crystal  symmetry  theory  electron effective mass [m₀]
Ca2CdO3  P-3m1, no. 164  LDA  0.38